Computed values

amorphous SiO2 with 4.1 OH per nm², band of the N-C stretch of CH2 bonded to C and N (mixed with the rock of CH3 bonded to C; C-C stretch of CH3 bonded to C; one mode per cell) at the reacting site after the step O-H* + Hf(NEtMe)4 → O-Hf(NEtMe)3* + HNEtMe, 1.5 nm² cell; r²SCAN+rVV10 (remark: one small patch, and a learned potential made the glass; the product may have lower forms); mean length of the stretching bonds: 1.463 Å; Cartesian force constant between the bond's two atoms (along the bond): 17.7 eV/Å²; share of the named motion in the band: 22 %
Cl/Si(001)-(2×1), band of the Ge-Cl stretch of Cl bonded to Ge (one mode per cell) at the reacting site before the step H(g) + Cl* → HCl(g) (at a surface Ge atom next to Ge), in-plane cell area of 2.4 nm²; DFT (PBEsol); mean length of the stretching bonds: 2.162 Å
AlN(101̄0) slab with a single H adsorbed on every top-layer N and a single NH₂ on every top-layer Al, band of the antisymmetric Al-N stretch of NH bonded to three Al (mixed with the skeletal bend at NH bonded to three Al; one mode per cell) at the reacting site after the step N-H* + Hf(NEtMe)4 → N-Hf(NEtMe)3* + HNEtMe, in-plane cell area of 0.9 nm²; DFT (PBEsol) (remark: the product may have lower forms); mean length of the stretching bonds: 1.890 Å
(0001)-oriented β-Si₃N₄ with 6.0 NH₂ and 6.0 NH surface species per nm², band of the symmetric N-C stretch of CH3 bonded to N (mixed with the rock of CH3 bonded to N; 2 modes per cell) at the reacting site after the step N-H* + SiMe2(NMe2)2 → N-SiMe(NMe2)2* + CH4, in-plane cell area of 1.5 nm²; DFT (PBEsol) (remark: the product may have lower forms); mean length of the stretching bonds: 1.444 Å